additional O atom in a-Ni55W45, averaged over structural models | r²SCAN (remark: not checked against measurements; a cell of the glass isn't fully settled; the settled glass's own saddles weren't calculated, which makes the barrier unsure; a learned potential made the glass) | zero-point correction to the activation energy of permeation (from triplet O2 gas): 0.02 eV
an extra He atom in amorphous W2N, mean over cells | r²SCAN (remark: not checked against measurements; leaves out a cell with no converged saddle; a learned potential made the glass) | zero-point correction to the activation energy of permeation (from He gas): 0.10 eV | ZPE contribution to the diffusion activation energy: 0.01 eV